Ba2MnO6Te [Fm-3m] by r²SCAN with spin-orbit coupling in second variation -> μ_orb of the most magnetic atom (r2SCAN) 0.000 μB
Cu2MgMn3O8 [R-3m] by r²SCAN+rVV10 -> computed electronic band gap 0.30 eV